Calculated properties

Al(N)3 dangling-bond defect near the interfaces of Si$_{3}$N$_{4}$ with the polar faces of Al$_{0.25}$Ga$_{0.75}$N, 0.7 Å into the Al0.25Ga0.75N from interface 1, the metal face, (0001), of Al0.25Ga0.75N against Si3N4, total charge 0, reaction: among the atoms of Al-H + HF, a step that breaks Al-H and N-H and forms H-H / RPBE (remark: one path at one site in one model; not checked against measurements) / energy of the initial state relative to the neutral passivated site alone and HF in the gas: -0.20 eV / energy of the final state relative to the neutral passivated site alone and HF in the gas: -0.38 eV / reaction energy from separated reactants to separated products: -1.55 eV
a Si dangling bond (backed by two C and one N) near the interface of nitrided SiO2 on 4H-SiC(11-20), 0.6 Å into the 4H-SiC from interface 2, total charge 0, reaction: Si-H + HF → Si-F + H2 / r2SCAN+rVV10 (remark: one path at one site in one model; not checked against measurements) / energy of the initial state relative to the neutral passivated site alone and HF in the gas: 0.36 eV / energy of the transition state relative to the neutral passivated site alone and HF in the gas: 1.68 eV / energy of the final state relative to the neutral passivated site alone and HF in the gas: -0.31 eV / reaction energy from separated reactants to separated products: -1.44 eV
Ga dangling bond with two As and one O back-bond near the Al$_{2}$O$_{3}$/Ga-terminated GaAs(001) interface, 0.8 Å into the GaAs from interface 1, the upper cation-terminated (001) face of GaAs against Al2O3, total charge 0, reaction: Ga-H + HF → Ga-F + H2 / RPBE (remark: one path at one site in one model; the start is hardly a minimum; not checked against measurements) / energy of the initial state relative to the neutral passivated site alone and HF in the gas: 1.43 eV
Ge_2O≡Ge dangling bond near the Ge(001)/GeO$_{2}$ interface, 0.9 Å into the Ge from interface 1, total charge 0, reaction: Ge-H + HF → Ge-F + H2 / r2SCAN+rVV10 (remark: one path at one site in one model; not checked against measurements) / energy of the initial state relative to the neutral passivated site alone and HF in the gas: -0.36 eV / energy of the transition state relative to the neutral passivated site alone and HF in the gas: 1.19 eV / energy of the final state relative to the neutral passivated site alone and HF in the gas: -0.45 eV / reaction energy from separated reactants to separated products: -0.45 eV